Formula, Space group, Case, Method, Remark, Result
Ba₃Pd₂, P6₃/mmc, -, DFT (r2SCAN), -, shear modulus 6 GPa; Young's modulus 16 GPa
Ca₂Y₂Mn₂O₉, P321, -, hybrid DFT (HSE06), -, calculated band gap 3.99 eV
Ta₃Co₃Sb₄, I4̄3d, "(110) surface plane, nonmagnetic calculation", r2SCAN+rVV10, -, surface energy 1.57 J/m2
NaLi₃TiTeSe₃, Pnma, (100) surface plane, r2SCAN+rVV10, -, surface energy 0.31 J/m2
Cd₂Zn₃I₈, P2₁/m, -, r2SCANh, -, net magnetic moment 0.00 μB/atom
ZnSc₄Ga₂SnS₁₂, P2₁, -, "derived from HSE06, and from the study of doping limits (r2SCAN, against HSE06's band edges)", -, span between the two doping limits 0.32 eV
Ca₅MgMn₁₁BeP₁₂, P1, -, DFT (r2SCAN), -, density 3.55 g/cm³; energy above competing phases 17 meV/atom; cohesive energy 3.98 eV/atom
PtZn, I4₁/amd, -, DFT (r2SCAN), -, net magnetic moment 0.00 μB/atom
TlScS₂, R3̄m, -, DFT (r2SCAN), -, net magnetic moment 0.00 μB/atom
Cs2ZnHfS4, Fddd, -, DFT (r2SCAN), -, shear modulus 8 GPa; Young's modulus 20 GPa
V₂TcFe, Fm3̄m, (311) surface plane, DFT (r2SCAN), -, surface energy 2.93 J/m2
V₃O, P4₂/mnm, (113) surface plane, DFT (r2SCAN), -, surface energy 2.11 J/m2
beta-trilithium tantalate, C2/c, (010) surface plane, DFT (r2SCAN), "on (010), next to O and Ta", barrier to splitting adsorbed H2 in r2SCAN 0.90 eV; barrier to splitting gaseous H2 in r2SCAN 0.83 eV; energy of H2's fragments side by side in r2SCAN 0.66 eV; transition-state energy for splitting H2 in r2SCAN 0.83 eV
MnAl12, Im-3, -, DFT (r2SCAN), -, calculated band gap 0.00 eV
Rb2AgVTe4, Fddd, -, r2SCAN+rVV10, -, volume 35.7 Å³/atom
LiCrTiO4, P4122, -, r2SCAN+U, -, shear modulus 77 GPa; Young's modulus 194 GPa